[TM] Hf4PbGe (I422): density of states within about 0.2 eV of the Fermi level = 0.390 states/eV per atom
[BEEF-vdW] ordered CdSe0.8Te0.2 (I4/mmm): density of states within about 0.2 eV of the Fermi level = 0.255 states/eV per atom
[r2SCAN] AuPbAs (P3m1): density of states within about 0.2 eV of the Fermi level = 0.175 states/eV per atom
[LDA] AlP3 (R-3m): density of states within about 0.2 eV of the Fermi level = 0.098 states/eV per atom
[revTPSS] MgZnSSe (P4/mmm): density of states within about 0.2 eV of the Fermi level = 0.110 states/eV per atom
[r2SCAN] NbCo2Zn (Fm-3m): density of states within about 0.2 eV of the Fermi level = 0.473 states/eV per atom, mean Fermi velocity = 3.170 10⁵ m/s, spin polarisation near the Fermi level = 66.13 %, largest spin moment on one atom = 0.794 μB
[r2SCAN] NbMo2CN2 (Amm2): density of states within about 0.2 eV of the Fermi level = 0.327 states/eV per atom, Drude plasma energy (mean over directions) = 4.295 eV, resistivity times mean free path, ρλ (mean over directions) = 13.22 10⁻¹⁶ Ω m²
[PBEsol] IrPdGe4 (P4/mmm), at the lattice parameters of IrNiGe4: density of states within about 0.2 eV of the Fermi level = 0.240 states/eV per atom